Task: estimate the optB88-vdW//rev-vdW-DF2 result for Al(CH3)3 adsorbed on Ru(10-15) with an Al precoverage of 5.9 nm⁻² (1.35 nm² cell) (remark: the same calculation in rev-vdW-DF2 missed its lab check on clean surfaces; an adsorbed state may be short-lived; it may split as it lands).
Answer: adsorption energy, with more negative values meaning stronger binding -1.82 eV

Task: estimate the optB88-vdW on rev-vdW-DF2 geometries result for an ordered monolayer of the phosphonic acid C6H2F5O3P (R-PO(OH)2 → RPO3H* + H*, R = pentafluorophenyl, H* on a surface anion) on unmodified AlN (10-10) surface (3.24 molecules per nm², 2 per cell) (remark: not checked against measurements; protons moved, so the layer isn't quite the equation's product).
Answer: energy of reaction per attached molecule starting from the unfunctionalised substrate and the gas (negative if downhill) -7.35 eV